## ZrF4 (β polymorph), (100) surface, ligand transfer F* + AlCl3 → Cl* + AlFCl2, which hands Cl to a top Zr atom (originally bonded to 6 F), 1.54 nm² surface cell
ωB97M-V//r²SCAN+rVV10 results
remark: not checked against measurements
ΔE_ads before reaction (negative if bound): -1.75 eV
overall reaction energy, separated reactants to separated products: 0.04 eV
energy change from the separated reactants to the products as adsorbed, desorption not included: -1.85 eV
desorption energy (E_des) of the gas-phase product: 1.89 eV

## thermal atomic layer deposition of ruthenium on Ru(0001) from Ru(C6H6)(1,3-cyclohexadiene) followed by HI and then H2, doses: 10 Pa for 2 s then 100 Pa for 10 s then 100 Pa for 10 s, with 5 s purges, chd: 1,3-cyclohexadiene
a mean-field microkinetic model on optB88-vdW//rev-vdW-DF2 (worse than guessing on published processes) results
remark: this model missed its lab check; the model has no sink for the precursor's carbon, so any that stays limits growth; no growth of Ru, with solid C favoured; that may be false, as this functional puts deposition too far uphill; a gap in growth may be false, as a full layer can jam in the model
net Ru loading per cycle at T = 200 °C: 0.00 atoms/nm²
net Ru loading per cycle at T = 300 °C: 0.012 atoms/nm²

## gas-phase dissociative electron attachment e⁻ + SnH3(OMe) → SnH3 + OCH3⁻
r²SCAN-D4//ωB97X-D3(BJ) results
remark: not checked against measurements
thermochemical onset at 0 K: 1.64 eV

## SnS-structured monolayer GeS, under -2% uniaxial strain along the armchair direction, zigzag lattice constant fixed, relaxed from a polar initial structure
HSE06 on r²SCAN+rVV10 geometries results
remark: not checked against measurements
calculated VBM–CBM gap: 2.35 eV

## single Hf atom on S-deficient freestanding monolayer 1T-ZrS2, with a closest pair of S atoms removed from the top and bottom surfaces
HSE06+rVV10 on r²SCAN+rVV10 geometries results
remark: the same calculation in r2SCAN+rVV10 missed its lab check; includes a lasting relaxation of the sheet; the empty opening is metastable; a lower state that displaces an atom of the sheet isn't counted; a site away from the opening is lower
maximum binding energy over all sites, relative to the free atom (positive = bound): 5.88 eV
energy of the lowest-energy site referenced to the adatom on the pristine sheet: -0.49 eV

## outward O diffusion at IrAl(110) (Al/Ir termination), least strongly bound atom of the O adlayer (9.8 nm⁻², 5 per cell), from its lowest-energy site within 2.15 Å below the surface to its lowest-energy adsorption site, other adatoms remaining on the surface
r²SCAN+rVV10 + harmonic transition-state theory on rescaled rev-vdW-DF2 geometries and vibrations results
remark: not checked against measurements; the saddle leads to a state with another adatom moved
common logarithm of the first-order rate constant (s⁻¹) at 200 °C: 9.3
common logarithm of the first-order rate constant (s⁻¹) at 300 °C: 9.9
common logarithm of the first-order rate constant (s⁻¹) at 400 °C: 10.4

## gas-phase reaction GaI3 + H2S → GaI2(SH) + HI
ωB97M-V//PBE0-D3(BJ) in PySCF results
remark: not checked against measurements; the barrier from the reactants' complex may be much higher
single-step enthalpy barrier at 298 K from separated reactants: 36.8 kJ/mol

## Nb4N5 in I4/m, geometry optimized at the r²SCAN level
r²SCAN results
ballistic conductance per unit area across the (001) plane: 0.759 ×10¹⁵ S/m²
ballistic conductance per unit area across the (100) plane: 0.259 ×10¹⁵ S/m²
ballistic conductance per unit area across the (110) plane: 0.273 ×10¹⁵ S/m²
ballistic conductance per unit area across the (101) plane: 0.691 ×10¹⁵ S/m²
ballistic conductance per unit area across the (111) plane: 0.642 ×10¹⁵ S/m²

## 180° domain wall on (100) in ferroelectric orthorhombic Pca2_1 HfO2 with Ti substituted for Hf at the wall, tetragonal order retained and polar layers in registry across the DW, defect charge 0, site (0, 0, 0) of the nonpolar reference cell, 1 defect/51 Å² of DW, DW propagation by intra-tetrahedral O displacement
r²SCAN on r²SCAN+rVV10 geometries results
remark: not checked against measurements; depends on the cell's width
barrier to domain-wall motion in the defect-free reference, same wall area: 0.321 eV

## cleavage of the Si–H bond in the Si(OSiH3)(SiH3)2–H cluster model of native silicon oxide by OH⁻ in aqueous solution, 3 extra explicit H2O, [etchant] = 1 M, associative pathway
LC-ωPBE-D3(BJ)/SMD//B3LYP-D4 results
remark: this method missed its lab check; rough, as its top isn't a saddle
Gibbs energy of activation at 25 °C taken as the largest increase from the reactants or any preceding minimum: 44.3 kJ/mol
log10 k (Eyring, per bond, k in s⁻¹, 25 °C, 1 M etchant): 5.0

## In-Ga-Zn oxide (amorphous, 2:1:1 metal atomic ratio), In atom (neighbours O at 2.03, 2.17, 2.18, 2.18 and 2.20 Å; nearest metal Zn at 2.77 Å; 2.17 Å from the defect) at an O vacancy (charge +1; the missing O was bonded to 1 In, 1 Ga and 1 Zn; nearest metals Zn at 1.7 Å, Ga at 2.0 Å, In at 2.2 Å, Ga at 2.8 Å and Zn at 3.5 Å)
LAK on r²SCAN geometries results
remark: not checked against measurements; a learned potential made the glass; it may ionize in a larger cell; the isotropic part lacks core polarization; this form is never the stable one in HSE06
¹¹⁵In Fermi contact hyperfine coupling: 425 MHz
smallest-magnitude eigenvalue of the In-115 hyperfine matrix: 381 MHz
¹¹⁵In hyperfine interaction along the principal axis of second-strongest coupling: 384 MHz
¹¹⁵In hyperfine interaction along the principal axis of strongest coupling: 512 MHz

## In-Ga-Zn oxide (amorphous, 4:1:1 metal atomic ratio), O atom (bonded to 1 In, 1 Ga and 2 Zn; 2.64 Å from the defect) at an O vacancy (charge +2; the missing O was bonded to 3 In and 1 Ga; nearest metals In at 2.2 Å, Ga at 2.2 Å, In at 2.4 Å, In at 2.7 Å and Zn at 3.0 Å)
r²SCAN results
remark: not checked against measurements; a learned potential made the glass; includes a lasting rearrangement of the glass; without the cell's charged background, about 0.2 eV higher per unit of positive charge; with the core hole its sign may differ
O 1s binding energy shift in the initial-state approximation, relative to the O mean in the pristine film: 0.88 eV
O 1s binding energy shift without final-state effects, relative to the same atom in the absence of the defect: 0.66 eV

## clean Cu2O(111) surface, ordered monolayer of the carboxylic acid C13H23F3O2 (R-COOH → RCOO* + H*, R = 12,12,12-trifluorododecyl, H* on a surface anion), Γ = 3.23 molecules nm⁻², 1/cell
BEEF-vdW on rev-vdW-DF2 geometries results
remark: not checked against measurements; a non-stoichiometric surface may be more stable; protons moved, so the layer isn't quite the equation's product; includes a rearrangement of the surface
reaction energy per molecule relative to the uncoated surface and gas-phase molecules (negative = favorable): -2.17 eV

## reduced-density amorphous InGaZnO4 (ρ = 5.24 g cm⁻³), O atom (bonded to 2 In and 1 Zn; to 2 In and 2 Zn without the defect; 3.75 Å from the defect) at an O vacancy (charge +2; the missing O was bonded to 2 In and 2 Zn; nearest metals Zn at 2.3 Å, In at 2.5 Å, Zn at 3.1 Å, Ga at 3.3 Å and In at 3.3 Å)
r²SCAN results
remark: not checked against measurements; a learned potential made the glass; without the cell's charged background, about 0.2 eV higher per unit of positive charge; with the core hole its sign may differ
O 1s binding energy shift in the initial-state approximation, relative to the O mean in the pristine film: 0.24 eV
O 1s binding energy shift without final-state effects, relative to the same atom in the absence of the defect: -0.25 eV

## SrNi4Sn2 in I4/mcm, geometry optimized at the r²SCAN level
HSE results
ρ₀λ product along a (constant mean free path approximation): 19.0 ×10⁻¹⁶ Ω m²
c-axis ρ₀λ figure of merit in the constant-mean-free-path approximation: 10.1 ×10⁻¹⁶ Ω m²
constant-mean-free-path ρλ (harmonic mean over the three principal axes): 14.7 ×10⁻¹⁶ Ω m²

## w-Al0.926Mg0.037Ti0.037N with a 180° domain wall on (10-10), zigzag IDB*, single disorder realization, 216 sites
LDA on r²SCAN+rVV10 geometries results
remark: not checked against measurements
γ_DW: 241 mJ/m²
mean domain-wall motion barrier (rigid planar wall, one step): 464 mJ/m²